Calculations on an O vacancy holding two H in amorphous InGaZnO4 (cooled at 270 K/ps) with r2SCAN (remark: a learned potential made the glass; not checked against measurements; the RPA puts such levels lower in energy) yield a std. dev. of the charge-state transition level ε(+2/0) over sites of 0.14 eV and a standard deviation of the (+2/0) charge transition level over sites, after any downhill hop in each charge state of 0.15 eV.